Simulation summary

Q: What does DFT-r2SCAN give for BaPd2Sb2(111) surface (space group No. 129)?
A: The specific surface energy is 0.68 J/m^2.

Task: estimate the DFT-r2SCAN result for Ta3Ge(100) surface (space group No. 62).
Answer: specific surface energy 2.53 J/m^2

Q: What does Boltzmann equation in PET-MAD, on a structure that the potential relaxed and DFT didn't give for Ac2O3 (space group No. 206) (temperature: 300)?
A: The relative weight of the Wigner coherence term in κ_lat at 300 K (BTE with an ML interatomic potential) is 13.26 %, the four-phonon scattering fraction for heat-carrying phonons at 300 K (BTE, MLIP) is 3.3 %, the mean free path above which phonons carry half of the heat at 300 K (Boltzmann transport, machine-learned potential) is 87.8 nm, the 300 K lattice thermal conductivity (LTC) along a from the Peierls–Boltzmann equation using a machine-learned potential is 4.59 W m⁻¹ K⁻¹, the BTE-calculated LTC along the b axis at 300 K using a machine-learning force field (MLFF) is 4.59 W m⁻¹ K⁻¹ and the κ_ph ∥ c (300 K, BTE, ML potential) is 4.59 W m⁻¹ K⁻¹.

Experiment gives SiC (phase not stated) an electronic permittivity of 6.52 (300 K).
Task: estimate the r2SCANh result for 10H-SiC (space group No. 156).
Answer: optical dielectric constant 6.38, lowest optical phonon frequency at Γ 95 cm⁻¹ and max. Gamma-point phonon frequency (incl. LO/TO splitting) 995 cm⁻¹